(100)-oriented orthorhombic SiTe2 surface (space group No. 72), terminated by Te over Si, from the bulk band edges | DFT-HSE06 | ionization energy: 5.4 eV
trigonal Sc2In4O9 (space group No. 165), O-site F, site 12g at 0.04 0.36 0.92, in the growth that favours it most | r2SCAN with HSE06 band edges | formation energy with Fermi level at valence band top (charge +1): -2.67 eV | formation energy with Fermi level at valence band top (charge 0): 1.31 eV
BeSiAsP (space group Cc), C on As's site | DFT-HSE06 | transition level above valence band (0/-1): 0.05 eV | transition level below conduction band (0/-1): 1.66 eV
(001)-oriented triclinic Ba4Si2Te5Se3 surface (space group No. 1), terminated by Ba over Te, from the bulk band edges | r2SCAN+rVV10 | ionization energy: 4.0 eV